First-principles data

In3As2Sb [P-3m1], neutral In vacancy (next to 6 As), 24-atom cell, from the pure elements / MS-PBEl (remark: doubtful: it includes the strain energy of another functional's geometry) / energy of formation 1.4 eV
RhPtAg [P4/nmm, #129], substitutional nickel on the platinum site, with 25% nickel / r2SCAN+rVV10 / density of states N(E) averaged over approximately EF ± 0.4 eV 0.964 states/eV per atom
TaV5C4 [C2/m, #12] / DFT-r2SCAN / average volume per atom 11 A^3/atom
rock-salt CaO [Fm-3m], K substituting for Ca, 1 in 16 / DFT-r2SCAN / total magnetic moment per cell 0.998 Bohr magnetons / highest spin moment of any atom 0.128 Bohr magnetons
potassium trifluorostannate(II) (KSnF3) [R-3, #148], (10-11) slab, 10.7 Å thin film / DFT (LDA) / electron affinity 1.6 eV
RbK2OsO4 (100) surface [I-4m2, #119], 15.8 Å thin film / DFT-PBEsol / surface energy per unit area 0.5 J m⁻²
CrCoP (001) surface [Pnma, #62], 6.6 Å thin film / DFT-PBEsol / mean NN distance 2.226 angstrom / film thickness t from the outermost nuclear positions 5.301 angstrom / shortest interatomic distance d_min 2.146 angstrom
Pt5Ag3 [Cmmm], Li substituting for Ag (next to 2 Ag and 10 Pt), 8.33% Li / DFT-r2SCAN / cell parameter a 7.834 angstrom / lattice constant b 8.134 angstrom / c-axis lattice parameter 3.954 angstrom / average of the 12 shortest interatomic distances from the doping site 2.772 angstrom / relative change in volume per atom -0.829 %
HfSn4S3Se7 [P3m1] / r2SCAN+rVV10 / computed largest Eg near the Fermi energy 0.474 eV / computed HOMO-LUMO energy gap ΔEHL 0.474 eV
Ca5AuZn4 [P4/mmm, #123], substitutional strontium on the calcium site (site 2 of 3), with 20% strontium / DFT-r2SCAN / density of states N(E) averaged over approximately EF ± 0.4 eV 0.652 states/eV per atom
VTe2H [R3m, #160], substitutional niobium on the vanadium site, 1 out of 13 / r2SCAN0 / computed largest Eg near the Fermi energy 2.433 eV / computed HOMO-LUMO energy gap ΔEHL 2.433 eV
B3 aluminium phosphide / DFT-HSE06 / computed largest Eg near the Fermi energy 2.283 eV / computed HOMO-LUMO energy gap ΔEHL 2.283 eV [measured: band gap = 2.43 eV]
ZrSSe [P2/m, #10], isolated sheet, 1-layer slab / r2SCAN+rVV10 / hole effective mass mh* harmonically averaged over directions 0.213 m_0
Rh3Bi2Se2 [C2/m], Cl substituting for Se, 1 in 8 / DFT-PBEsol / substitutional energy 0.3 eV
Hf2Mn3Ga [R-3m, #166], substitutional scandium on the hafnium site, 1 out of 8 / SOGGA / density of states N(E) averaged over approximately EF ± 0.4 eV 1.064 states/eV per atom
Ca2Sc3InO8 [Cm, #8] / DFT-HSE06 / E_form -3.1 eV per atom
RaPo (001) surface [Fm-3m, #225], 14.6 Å thin film / DFT-HSE06 / surface energy per unit area 0.2 J m⁻²
Mg4AuCu [I422], neutral Au-on-Mg antisite, 48-atom cell, from the pure elements / DFT-HSE06 (remark: doubtful: it includes the strain energy of another functional's geometry) / energy of formation -0.2 eV
Mg2Zn3S4Se [Cm, #8], neutral sulfur vacancy defect (site 3 of 4), 30-atom supercell, referenced to the pure elements / SCAN+rVV10 (remark: doubtful: it includes the strain energy of another functional's geometry) / energy of formation 4.4 eV
V2Ti2O7 (010) surface [C2/m, #12], 12.8 Å thin film / DFT-HSE06 / highest spin moment of any atom 1.676 Bohr magnetons
Y3CuGa2Al3 [P-62m] / r2SCAN+rVV10 / average volume per atom 20 A^3/atom
RhCo2Ni9 [P4/mmm], Pt substituting for Rh, 1 in 4 / DFT-r2SCAN / density of states N(E) averaged over approximately EF ± 0.4 eV 1.076 states/eV per atom / degree of spin polarisation around EF -71.00 % / total magnetic moment per cell 46.66 Bohr magnetons / highest spin moment of any atom 2.061 Bohr magnetons
Ta2W (10-11) surface [P-3m1, #164], 9.2 Å thin film / DFT-HSE06 / density of states N(E) averaged over approximately EF ± 0.2 eV 0.716 states/eV per atom
AlSnS2 [R-3m, #166], neutral sulfur antisite on the aluminum site, 28 atoms per supercell / HLE17 / density of states N(E) averaged over approximately EF ± 0.4 eV 0.148 states/eV per atom
MnCoSn4 (100) surface [I422, #97], 12.9 Å thin film / DFT-PBEsol / surface energy per unit area 1.0 J m⁻²
NbGeTe4, neutral germanium vacancy defect in a sheet, 36 atoms per supercell / DFT-HSE06 / density of states N(E) averaged over approximately EF ± 0.4 eV 0.272 states/eV per atom
lead monoxide (PbO) [P2_12_12_1, #19], (010) slab, 8.2 Å thin film / DFT (LDA) / ionization potential 4.7 eV
Rh2WO6 [P4_2/mnm, #136] / rev-vdW-DF2 / density of states N(E) averaged over approximately EF ± 0.4 eV 0.322 states/eV per atom
calcium molybdate (CaMoO4) [P2/c, #13] / DFT-PBEsol / electron band mass 1.63 m_0
Sr4Ag [Fmmm] / DFT-PBEsol / Debye temperature from elastic wave velocities 158.1 K
Fr4RbBr5 [Immm], (010) surface, 3.6 Å film / DFT-HSE06 / electron affinity 1.3 eV
Mg2Pt9Sb [P4/mmm, #123], substitutional lithium on the magnesium site, 1 out of 8 / DFT-HSE06 / density of states N(E) averaged over approximately EF ± 0.4 eV 0.479 states/eV per atom